- LuCo₂Tl (Pmma): PBEsol, harmonic PBEsol frequency of the lowest zone-center optical mode (imaginary given as negative) 53 cm^-1, PBEsol maximum zone-center phonon frequency without the nonanalytic term 269 cm^-1, min ωph(q) over cell-doubling q (PBEsol, < 0 if imaginary) 34 cm^-1, most negative phonon frequency (PBEsol, 0 if no imaginary modes) 0 cm^-1, upper edge of the PBEsol phonon spectrum 275 cm^-1, average phonon frequency (PBEsol) 128 cm^-1
- Na₂Zr₂Sb₂O (I4/mmm): PBEsol, harmonic PBEsol frequency of the lowest zone-center optical mode (imaginary given as negative) 91 cm^-1, PBEsol maximum zone-center phonon frequency without the nonanalytic term 464 cm^-1, min ωph(q) over cell-doubling q (PBEsol, < 0 if imaginary) 26 cm^-1, upper edge of the PBEsol phonon spectrum 530 cm^-1